1. LaZn$_{3}$As$_{3}$ (space group Pnma, #62): HSE06 computed energy gap 0.44 eV
2. Ag2CdGeSe2S2 (space group C2): HSE06 computed energy gap 1.30 eV
3. CsAgHfSe3 (space group Cmcm), neutral Hf vacancy, Hf-rich: r²SCAN+rVV10 formation energy E$_{f}$ 5.37 eV
4. Mg$_{3}$CdO$_{4}$ (space group P$\bar{4}$3m, #215): HSE06 computed energy gap 3.63 eV
5. Co$_{2}$TaTe$_{2}$ (space group Pbam, #55): r²SCAN+rVV10 computed energy gap 0.00 eV
6. Hg$_{2}$Cd$_{2}$ZnTe$_{5}$ (space group I$\bar{4}$m2, #119): HSE06+D3 total magnetic moment per atom 0.00 μB/atom
7. Mg$_{2}$ZnSe$_{2}$S (space group Cc, #9): r²SCAN+rVV10 atomic volume 23.6 A^3/atom
8. CaIrSn2 (space group Cmcm), (112) surface: r2SCAN E$_{vac}$ − E$_{F}$ 3.93 eV